Computed values

Within PBEsol, a (110)-oriented Ag2CdSiS2Se2 surface (No. 42) (t_film = 14.1 Å) is found to have a conduction band minimum below the vacuum level of 5.1 eV.
a (010)-oriented GaO surface (No. 71) (t_film = 7.9 Å) was studied in PBEsol, where its conduction band minimum below the vacuum level equals 3.4 eV.
Within r2SCAN+D3(BJ)-ATM+SOC, a 2D form of ordered WS1.5Te0.5 (No. 10) (number of layers: 1) (remark: doubtful) is found to have a conduction band minimum below the vacuum level of 3.4 eV.
Within r2SCAN, the (010) surface of InAl2AsSb2 (Imm2) (6.5 Å film) is found to have a conduction band minimum below the vacuum level of 4.9 eV.
a (100)-oriented orthorhombic CdSnO3 surface (t_film = 5.6 Å) was studied in HSE06, where its conduction band minimum below the vacuum level equals 4.6 eV.
a (110)-oriented beta-RbCuC2 surface (t_film = 12.6 Å) was studied in HSE06, where its conduction band minimum below the vacuum level equals 2.1 eV.
a (101)-oriented BeCu2I4 surface (No. 121) (t_film = 15.8 Å) was studied in SG4, where its conduction band minimum below the vacuum level equals 2.8 eV.
Within r2SCAN, a sheet of Mo2SSeTe2 (remark: doubtful) is found to have a conduction band minimum below the vacuum level of 4.0 eV.
Within r2SCAN+D3(BJ)-ATM, a 2D form of ordered SnS1.5Se0.5 is found to have a conduction band minimum below the vacuum level of 5.2 eV.
Within HSE06, a (001)-oriented InGa2AlO6 surface (No. 15) (t_film = 7.8 Å) is found to have a conduction band minimum below the vacuum level of 4.3 eV.
Within r2SCAN, the neutral gallium vacancy in a sheet of GaSF (48-atom supercell) (remark: doubtful) is found to have a conduction band minimum below the vacuum level of 6.1 eV.
Within HISS, the (010) surface of Sr2Ag2ZrS5 (C2/m) (7.7 Å film) is found to have a conduction band minimum below the vacuum level of 3.1 eV.